DFT results

Formula, Symmetry, Functional, Formation energy [eV per atom]
Ag1 S1 Sc1 Se1, No. 160, PET-OMAD-S (machine-learned potential), -1.14
Mo2 Ru1 Si2, No. 12, PET-OMat-S (machine-learned potential), -0.26
Fe4CoBi4, I4/m, MACE-MPA-0 (machine-learned potential), 0.20
HfTa2Te6, C2/m, r2SCAN+D3(BJ), -0.57
Cr1 Cu1 Pt2, No. 123, SevenNet-l3i5 (machine-learned potential), -0.27
HfPdNiGa, F-43m, PBEsol, -0.64
Bi2 O8 Pd1 Pt1, No. 10, PBEsol, -0.77
Ca1 In2 Te4, No. 97, HSE06, -0.77